Calculated properties

crystal; symmetry; system; functional; remark; result
barium metatitanate (BaTiO3); #99; (001) surface, tetragonal perovskite structure, 16.5 Å slab, with a stepped cut in a cell of 7.94 × 7.94 Å, on one of the slab's two faces, for the Ba atom 0.09 Å below the outermost atom; DFT-r2SCAN; "in r2SCAN the structure is unstable, or nearly so, even before it's strained; may depend on the slab's thickness"; "Bader charge 1.54 e; closest Ba-O contact 2.697 Å"
zinc monosulfide (ZnS); #186; (0001) surface, S atom lying 0.07 Å under the outermost atom on one side of a 18.8 Å wurtzite slab, cut with steps in a 7.62 Å × 7.62 Å cell of angle 60°; DFT-r2SCAN; may depend on the slab's thickness; "Bader charge -0.86 e; closest S-Zn contact 2.225 Å"